Simulation summary

## diamond-cubic Ge (Fd-3m), N on Ge's site next to Si on Ge's site, at the measured lattice, charge 0, spin 1/2, about Cs symmetry, nucleus: Ge with 4 Ge at 2.45 Å, 6.17 Å from the atom with the most spin, mean of 2 alike
HSE06 results
remark: the isotropic part lacks core polarization
smallest-magnitude principal value of the ⁷³Ge hyperfine tensor: -6.70 MHz
intermediate-magnitude principal value of the ⁷³Ge hyperfine tensor: -6.95 MHz
largest-magnitude principal value of the ⁷³Ge hyperfine tensor: -10.1 MHz

## a regular Si-Si bond with added N near the interface of Si4O5N2 on Si(001), 1.0 Å into the Si from interface 1
HISS results
remark: one site in one model; shallow levels aren't counted
charge state of lowest formation energy with EF at the silicon valence band edge: 0.00 e
stable charge state at the Si CBM: -1 e

## baddeleyite (zirconium oxide), Si substituting for Zr paired with Nb substituting for Zr, charge 0, spin 1/2, about C1 symmetry, nucleus: Nb with 7 O at 2.00 to 2.51 Å, part of the defect and with the most spin
HSE06 results
remark: transition-metal guests' couplings missed their lab check; much of the isotropic part may be the PAW potential's error; the PAW potential put a test molecule's isotropic part far off; the orbital term is left out, and may be large
A_iso(⁹³Nb): -259 MHz

## CH2CCHNCH2(ads) → CH2CCHNCH(ads) + H(ads) on Al/Cu-terminated θ-CuAl2(101)
optB88-vdW//rev-vdW-DF2 results
remark: not checked against measurements
reaction energy at infinite separation of the adsorbed species: 0.57 eV

## tungstic oxide (WO3) (P21/c), Re substituting for W, optimal growth conditions for doping, Re at -3.75 eV and W at -5.96 eV on a chemical-potential scale where the pure elements are 0
r²SCAN with HSE06 band edges results
remark: not checked against measurements
formation energy in the +1 charge state with the Fermi level at the valence band maximum: -2.06 eV
E_form (EF at midgap): -0.51 eV

## aqueous cleavage of the Si-O bond of SiH(SiH3)2-OH (a cluster model of silicon) by water (helped by H3PO4), explicit solvation by 3 further H2O, 1 mol dm⁻³ etchant, by an associative mechanism
ωB97M-V/SMD//B3LYP-D4 results
remark: this method missed its lab check
gas-phase electronic term ΔE‡_gas of the Gibbs energy of activation at 25 °C: 24.5 kJ/mol
contribution of implicit solvation to the free energy of activation at 25 °C: -15.5 kJ/mol
zero-point energy contribution to the Gibbs free energy of activation at 25 °C: 0.8 kJ/mol
thermal enthalpy term ΔH‡_therm of the Gibbs energy of activation at 25 °C: 2.1 kJ/mol
activation entropy term −TΔS‡ at 25 °C: 48.7 kJ/mol

## wurtzite GaN (P63mc), Fe on Ga's site next to Zn on Ga's site, net spin 4 μB at charge 0 and 5 μB at charge -1, in a metastable form at charge 0
r²SCAN + one-dimensional multiphonon theory with HSE06 coupling results
remark: other routes probably dominate; such values missed their lab check badly, and real capture can be far faster
σn(T = 300 K) for direct multiphonon capture of an electron at a defect of charge 0: 2e-22 cm²

## Mg segregant at the N-terminated Ru(0001)/TiN(111) coincidence interface, 1.01 nm² of interface per solute atom, surface cell ratio 16:13, relative rotation 13.9°, residual TiN strain 0.3% / 0.3%
PBEsol results
remark: not checked against measurements; an idealized interface, with no sites tried inside the TiN
lowest segregation energy, referenced to a substitutional site in bulk Ru (negative values favour segregation): -2.17 eV